Computed values

According to r2SCAN, tetragonal PrAsSe (space group P4/nmm) has a density of states at the Fermi level of 0.14 per eV per atom.